volume diffusion of Ga in fcc Al by GGA-PBEsol (remark: the same calculation in r2SCAN missed its lab check) -> migration barrier of the pair of substitutional Ga and a vacancy on Al sites 0.63 eV